First-principles data

PBE-D3(BJ) predicts that ATS-type SiO2 at 365 K and 8 bar has an energy above the quartz form of 10.2 kJ/mol per T. PBE-D3(BJ) predicts that ATS-AlAsO₄ (310 K, 6 bar) has an energy above the quartz form of 12.4 kJ/mol per T. PBE-D3(BJ) gives GaPO₄ with the CAN topology at 315 K and 8 bar an energy above the quartz form of 10.3 kJ/mol per T. PBE-D3(BJ) predicts that MFS-type GeO2 at 320 K and 6 bar has an energy above the quartz form of 16.5 kJ/mol per T. PBE-D3(BJ) gives CAN-type AlPO4 at 305 K and 1 bar an energy above the quartz form of 10.4 kJ/mol per T. PBE-D3(BJ) predicts that STF-type SiGeO₄ (365 K, 6 bar) has an energy above the quartz form of 17.8 kJ/mol per T.